Task: estimate the DFT-PBEsol result for AgCd2Se4Tl in I-42m.
Answer: G_VRH 13.81 GPa, E_VRH 37.97 GPa, elastic modulus C11 60.89 GPa, elastic modulus C12 45.98 GPa, elastic modulus C13 45.25 GPa and elastic modulus C33 60.62 GPa

Task: estimate the DFT-r2SCAN result for As2Ta in P-1.
Answer: G_VRH 104.6 GPa, E_VRH 252.7 GPa, Poisson's ratio νH in the Hill approximation 0.208, longitudinal wave velocity of the polycrystalline aggregate 5.292 km/s, shear sound speed (polycrystalline) 3.215 km/s and Debye temperature from elastic constants 402.9 K

Task: estimate the SevenNet-0 (machine-learned potential) result for AlMoPtTi in Pmmm.
Answer: G_VRH 47.86 GPa, E_VRH 132.9 GPa, Poisson's ratio νH in the Hill approximation 0.388, longitudinal wave velocity of the polycrystalline aggregate 5.116 km/s, shear sound speed (polycrystalline) 2.185 km/s and Debye temperature from elastic constants 297.1 K

Task: estimate the PET-OMat-S (machine-learned potential) result for N6Nb5Ta in P-6.
Answer: G_VRH 160.7 GPa, E_VRH 407.9 GPa, highest Γ-point phonon frequency of the simulation cell 658.9 cm⁻¹, ΔE_mix vs. P-62m TaN and P-62m NbN -5.076 meV/atom, Poisson's ratio νH in the Hill approximation 0.270 and longitudinal wave velocity of the polycrystalline aggregate 7.684 km/s

Task: estimate the PET-OMAD-S (machine-learned potential) result for AgCuIn2S4 in I-4.
Answer: G_VRH 16.77 GPa, E_VRH 46.42 GPa, highest Γ-point phonon frequency of the simulation cell 312.6 cm⁻¹, ΔE_mix vs. I-42d CuInS2 and I-42d AgInS2 4.773 meV/atom, Poisson's ratio νH in the Hill approximation 0.384 and longitudinal wave velocity of the polycrystalline aggregate 4.245 km/s

Q: What does DFT-PBEsol give for Rb2TiF4Cl2 in C2/m?
A: The G_VRH is 7.50 GPa, the E_VRH is 19.57 GPa, the Poisson's ratio νH in the Hill approximation is 0.304, the longitudinal wave velocity of the polycrystalline aggregate is 2.888 km/s and the shear sound speed (polycrystalline) is 1.531 km/s.

Task: estimate the PET-MAD-S 1.6 (machine-learned potential) result for PPt3Y in P4mm.
Answer: G_VRH 56.79 GPa, E_VRH 152.0 GPa, elastic modulus C11 221.1 GPa, elastic modulus C12 102.4 GPa, elastic modulus C13 130.8 GPa and elastic modulus C33 256.5 GPa

Q: What does PET-OMat-S (machine-learned potential) give for Cd2MgSe4Zn in P-42m?
A: The G_VRH is 18.48 GPa, the E_VRH is 48.98 GPa, the elastic modulus C11 is 62.27 GPa, the elastic modulus C12 is 38.70 GPa, the elastic modulus C13 is 39.31 GPa and the elastic modulus C33 is 60.90 GPa.